Q: What does PBEsol on HSE06 geometries give for a vacancy–lanthanum defect pair (V_O–La_Zr) in monoclinic ZrO2 (P21/c, #14) (charge 0, spin 1/2, on the O site with 3 Zr at a mean 2.09 Å, about C1 symmetry, nucleus: Zr with 6 O at 2.07 to 2.17 Å, 3.6 Å from the atom with the most spin) (remark: not checked against measurements)?
A: The quadrupole coupling eQVzz/h of ⁹¹Zr is -55.0 MHz.